First-principles data

MGGAC run on In2F3 (C2/m), (110) surface, 8.2 Å film finished: electron affinity = 3.41 eV
optPBE-vdW run on KIrS2, (11-20) film, about 11 Å thick (on the ordered crystal's own axes), with Rb for the outermost K finished: electron affinity = 2.77 eV
DFT-LDA run on rhombohedral Sn₂HfSiO₆ (R3, No. 146), free-standing 2D crystal, 3 layers thick (remark: doubtful) finished: electron affinity = 2.67 eV
DFT (PBEsol) run on YSc2In2N5 (I4/mmm), (110) surface, 9.3 Å film finished: electron affinity = 3.57 eV
DFT (PBEsol) run on tetragonal Tl₂ZnSnSe₄ (I-42m, No. 121), (100)-oriented surface, film thickness 12.0 Å finished: electron affinity = 4.90 eV
DFT (r2SCAN) run on monoclinic ScBi₃O₆ (P2₁/c, No. 14), (010)-oriented surface, film thickness 6.2 Å finished: electron affinity = 3.09 eV
DFT (PBEsol) run on LiScAuAl (F-43m), (110) surface, 4.5 Å film finished: electron affinity = 3.54 eV
DFT (PBEsol) run on trigonal Li₂ReBr₆ (P-31m, No. 162), free-standing 2D crystal, 2 layers thick (remark: not the ground state) finished: electron affinity = 5.44 eV
HISS run on MoSSe, sheet finished: electron affinity = 4.03 eV
HSE12s run on YFBr2 (P63/mmc), sheet, 1 layer finished: electron affinity = 3.18 eV
DFT (PBEsol) run on monoclinic Sr₂In₂O₅ (C2/m, No. 12), (100)-oriented surface, film thickness 9.6 Å finished: electron affinity = 2.77 eV
DFT (r2SCAN) run on orthorhombic In₅P₂AsSb₂ (Imm2, No. 44), (100)-oriented surface, film thickness 8.7 Å finished: electron affinity = 3.82 eV
DFT (PBEsol) run on monoclinic BaCuBiSe₃ (P2₁/m, No. 11), (010)-oriented surface, film thickness 8.3 Å finished: electron affinity = 3.38 eV
DFT (PBEsol) run on tetragonal hafnium orthosilicate (I4₁/amd, No. 141), (110)-oriented surface, film thickness 4.6 Å finished: electron affinity = 3.82 eV
DFT (r2SCAN) run on BeP2 (P21/c), (001) surface, 10.3 Å film finished: electron affinity = 4.97 eV
DFT (PBEsol) run on monoclinic Ag₂CdSiSSe₃ (Cm, No. 8), (010)-oriented surface, film thickness 12.2 Å finished: electron affinity = 4.59 eV
HISS run on monoclinic Y₃Sc₂AlN₆ (C2/m, No. 12), (010)-oriented surface, film thickness 4.9 Å finished: electron affinity = 2.21 eV
DFT (r2SCAN) run on BaGaAlTe₄, slab cut parallel to the (100) plane, thickness ≈ 8 Å, indices referred to the ordered cell, S substituted for the outermost Te finished: electron affinity = 3.09 eV
DFT (PBEsol) run on rhombohedral In₃Al₂PSb₄ (R3m, No. 160), (11-20)-oriented surface, film thickness 8.8 Å finished: electron affinity = 4.02 eV
hybrid DFT (HSE06) run on orthorhombic ordered In₀.₆Ga₀.₄P (Imm2, No. 44), (010)-oriented surface, film thickness 10.1 Å finished: electron affinity = 3.68 eV
SG4 run on trigonal Ca₂PbBr₆ (P-31m, No. 162), (10-10)-oriented surface, film thickness 18.9 Å finished: electron affinity = 2.63 eV
DFT (r2SCAN) run on Hg2Zn2S3Te (P3m1), (11-20) surface, 10.1 Å film finished: electron affinity = 4.23 eV
hybrid DFT (HSE06) run on monoclinic BTO (C2/c, No. 15), (001)-oriented surface, film thickness 8.9 Å finished: electron affinity = 1.32 eV; vs lab value: BaTiO3 (phase not stated): electron affinity 3.82 eV (conduction band minimum relative to vacuum)
hybrid DFT (HSE06) run on rhombohedral In₅NAs₃Sb (R3m, No. 160), (11-20)-oriented surface, film thickness 4.2 Å finished: electron affinity = 3.51 eV
optB86b-vdW run on trigonal YAgSe₂ (P-3m1, No. 164), (11-20)-oriented surface, film thickness 12.1 Å finished: electron affinity = 3.97 eV
rev-vdW-DF2 run on monoclinic ordered GeSe₀.₇₅Te₀.₂₅ (P2₁/m, No. 11), free-standing 2D crystal, 2 layers thick finished: electron affinity = 3.82 eV
rev-vdW-DF2 run on monoclinic InSeF (C2/m, No. 12), free-standing 2D crystal, 2 layers thick finished: electron affinity = 4.90 eV
HSE12s run on BaFeO6I (P312), (11-20) surface, 5.2 Å film (remark: not the ground state) finished: electron affinity = 5.52 eV
BLYP+D3 run on K2CdSbH (P21/m), (010) surface, 9.6 Å film finished: electron affinity = 1.26 eV
r2SCAN+rVV10 run on M-type yttrium tantalate, (110)-oriented surface, film thickness 4.7 Å finished: electron affinity = 1.54 eV
DFT (r2SCAN) run on monoclinic LaSbP₂ (Cm, No. 8), (010)-oriented surface, film thickness 7.9 Å finished: electron affinity = 4.37 eV
DFT (r2SCAN) run on monoclinic Ga₂AlAsTe₃ (Cm, No. 8), (010)-oriented surface, film thickness 6.1 Å finished: electron affinity = 4.59 eV